{"formula": "In2AlPAs2", "sg": "Pm", "xc": "DFT-LDA", "theoretical minimum vertical band gap [eV]": 0.241}
{"formula": "BeCd₂SSe₂", "sg": "Imm2", "xc": "sX-LDA", "theoretical minimum vertical band gap [eV]": 1.778}
{"formula": "chalcopyrite CdGeAs2", "sg": "I-42d", "xc": "HSE12", "theoretical minimum vertical band gap [eV]": 0.838, "experiment": "band gap 0.54 eV (chalcopyrite)"}
{"formula": "Pb2ZnS2Se", "sg": "Cmc21", "case": "-1% biaxial strain in the (001) plane", "xc": "WC", "theoretical minimum vertical band gap [eV]": 1.513}
{"formula": "LiAs₃O₈", "sg": "C2/m", "case": "biaxially strained by +3% in the (001) plane", "xc": "DD-r2SCANH", "theoretical minimum vertical band gap [eV]": 3.859}
{"formula": "InBrI₂", "sg": "P-1", "case": "4 GPa", "xc": "evGW@r2SCAN", "theoretical minimum vertical band gap [eV]": 2.777}
{"formula": "AlAsSSe₃", "sg": "P1", "case": "under uniaxial strain of +0.8% in the [010] direction", "xc": "HSE06 hybrid DFT", "theoretical minimum vertical band gap [eV]": 2.146, "energy relative to the unstrained structure [meV atom⁻¹]": 0.110, "longitudinal stress in uniaxial tension (+) or compression (−) [GPa]": 0.164}
{"formula": "Ba₃ZnSe₄", "sg": "R-3c", "case": "under uniaxial strain of +0.8% in the [0001] direction", "xc": "B1WC", "theoretical minimum vertical band gap [eV]": 2.757, "median optical transition energy [eV]": 6.500}
{"formula": "K2CdCl2Br2", "sg": "I4/mmm", "xc": "LDA (VWN)", "theoretical minimum vertical band gap [eV]": 2.690}
{"formula": "C14H24Si2", "sg": "C2/m", "xc": "HSE06+D3", "theoretical minimum vertical band gap [eV]": 5.778, "hole effective mass (harmonic mean over directions) [m₀]": 2.959}
{"formula": "C₃H₂₀N₄Se₁₀", "sg": "Fmm2", "case": "at the lattice parameters of C₃H₂₀N₄S₁₀", "xc": "B1WC", "theoretical minimum vertical band gap [eV]": 2.022}
{"formula": "calcium thiosilicate (Ca₂SiS₄)", "sg": "P2₁/m", "xc": "HSE06 hybrid DFT", "theoretical minimum vertical band gap [eV]": 3.886}